Simulation summary

| formula | symmetry | method | theoretical E_gap [eV] |
|---|---|---|---|
| Na₂O₃Ru | No. 12 | r²SCAN | 0.00 |